Q: What does r2SCAN+rVV10 give for monoclinic (P21/c) Hf0.5Zr0.5O2 with uncompensated vacancies on 1.56% of the O sites (clamped to the polar phase's (111) plane at -2% biaxial strain, in its own lowest orientation, one quasi-random Hf16Zr16O63 cell) (remark: not checked against measurements; the monoclinic phase is strongly distorted)?
A: The ΔE vs. polar Pca21 film is 16.5 meV per formula unit.

Task: estimate the DFT (r2SCAN) result for orthorhombic antipolar Hf0.5Zr0.5O2 (space group No. 61, Pbca) containing cerium on 12.5% of its cation sites (0% biaxial strain relative to the polar phase's (111) plane, lowest-energy orientation for this phase, one Hf14Zr14Ce4O64 SQS cell) (remark: not checked against measurements).
Answer: short lattice constant of the pseudocubic cell 5.098 Å, intermediate edge length of the pseudocubic cell 5.141 Å and max(apc, bpc, cpc) 5.290 Å

Q: What does DFT (r2SCAN) give for an O atom (bonded to 4 In; 3.19 Å from the defect) at an O vacancy holding one H (charge +1; as H on metal; the missing O was bonded to 4 In; nearest metals In at 2.3 Å, In at 2.4 Å, In at 2.5 Å, In at 2.5 Å and In at 3.0 Å) in amorphous form of In2O3 (remark: not checked against measurements; a learned potential made the glass; without the cell's charged background, about 0.2 eV higher per unit of positive charge; with the core hole its sign may differ)?
A: The initial-state O 1s binding energy relative to the average for oxygen in the defect-free film is -0.12 eV and the initial-state O 1s core-level shift (CLS) from the same atom's binding energy in the pristine structure is -0.02 eV.

Task: estimate the PBEsol on HSE06 geometries result for a Mo-on-Si substitution (MoSi) in 3C-SiC (3C polytype, charge +1, spin 1/2, about D2d symmetry, nucleus: Si with 4 C at 1.88 to 1.89 Å, 4.36 Å from the atom with the most spin, mean of 4 alike) (remark: the isotropic part lacks core polarization).
Answer: Si-29 contact hyperfine constant -1.60 MHz and anisotropic ²⁹Si hyperfine constant b (A∥ = a + 2b) -0.20 MHz